Calculated properties

crystal	case	theory	remark	E_slab+ads − E_slab − E_ads,free [eV]
EtOH adsorbed on β-Si3N4(0001) with 6.0 NH2 and 6.0 NH per nm²	coverage 0.67 × 10¹⁴ cm⁻², molecular state	HSE06-D3//r2SCAN+rVV10	not checked against measurements	-0.55
benzotriazole adsorbed on bare TiN(100)	coverage 0.86 × 10¹⁴ cm⁻², molecular state	rev-vdW-DF2	the same calculation in r2SCAN+rVV10 missed its lab check; the program warned about an electronic state	-1.42